DFT results

When trigonal Mo2F (space group P-3m1) is calculated with r2SCAN, from the Fermi surface, the average unscreened plasma frequency is 7.44 eV.
When tetragonal Ba3ScGe (space group P4/nmm) is calculated with r2SCAN, from the Fermi surface, the average unscreened plasma frequency is 1.24 eV.
When monoclinic Ca2YCu3O6 (space group C2/m) is calculated with r2SCAN, from the Fermi surface, the average unscreened plasma frequency is 3.96 eV.
We ran r2SCAN+rVV10, from the Fermi surface on monoclinic Ag4Sn (space group P21/m) and found that its average unscreened plasma frequency is 6.28 eV.
When tetragonal PbP (space group I4mm) is calculated with r2SCAN, from the Fermi surface, the average unscreened plasma frequency is 6.83 eV.
When tetragonal Na2MgBi2 (space group P4/nmm) is calculated with r2SCAN+rVV10, from the Fermi surface, the average unscreened plasma frequency is 4.31 eV.
We ran r2SCAN, from the Fermi surface on Cu6AgZn6 (space group I4/mmm) and found that its average unscreened plasma frequency is 8.53 eV.
When Ag2HgZn2 (space group P4/mbm) is calculated with r2SCAN+rVV10, from the Fermi surface, the average unscreened plasma frequency is 6.06 eV.